DFT results

HSE06 ΔSCF on r2SCAN+rVV10 geometries gives a Si atom (in C4H12NSi; bonded to 2 C and N, and to N of the surface) of reacted SiMe3(NMe2) (split into C4H12NSi (on Ga and N) and CH3 (on Ga)) on bare GaN (10-10) substrate (areal coverage of 1.01 per square nanometer) (remark: not checked against measurements; other products may be lower) an EB(Si 2p3/2) − EB(Si 2p3/2, Si bonded to N and 3 C in SiMe3(NMe2) gas) of 0.52 eV.
r2SCAN ΔSCF on r2SCAN+rVV10 geometries predicts that a Si atom (in C3H7Cl2Si; bonded to C and 2 Cl, and to O of the surface) of reacted Si(nPr)Cl3 (split into C3H7Cl2Si (on Hf and O) and Cl (on Hf)) on hydroxylated monoclinic HfO2(-111), with 2.3 terminal OH and 2.3 bridging OH per nm² (coverage 0.76 per nm²) (remark: not checked against measurements; other products may be lower) has a core-level Si 2p3/2 binding-energy shift (relative to Si bonded to C and 3 Cl in gaseous Si(nPr)Cl3) of -1.56 eV, an initial-state part of the Si 2p3/2 shift (relative to Si bonded to C and 3 Cl in gaseous Si(nPr)Cl3) of -0.61 eV and a final-state (screening) part of the Si 2p3/2 shift (relative to Si bonded to C and 3 Cl in gaseous Si(nPr)Cl3) of -0.95 eV.